DFT results

According to DD-r²SCAN + one-dimensional multiphonon theory with HSE06 coupling, Cd at the Hf position in monoclinic HfO2 (spin magnetic moments of 1 and 0 μB in charge states +1 and 0, respectively) (remark: the same atoms are lower as another defect; the carrier changes its orbital on the way; the host also self-traps holes; from an extrapolated curve; near or past the s-wave limit, so it only shows fast capture; such values missed their lab check badly, and real capture can be far faster) has a direct NMP hole capture cross section, 300 K, charge state 0 of 4.9e-14 cm².